DFT results

rev-vdW-DF2 run on AsSCl [P3m1] (remark: without LO-TO splitting) finished: top zone-centre optical mode = 339 1/cm